* CH₃C(O)O* + O* → CH₂C(O)O* + OH* on Ni(111): optB88-vdW//rev-vdW-DF2 (remark: not checked against measurements) ΔrE for separately adsorbed species 0.88 eV
* gas-phase reaction e + SbH₂Br → SbHBr + H⁺ + 2e: PBE0-D3(BJ)//ωB97X-D3(BJ) (remark: not checked against measurements) thermochemical threshold Eth(0 K) 16.23 eV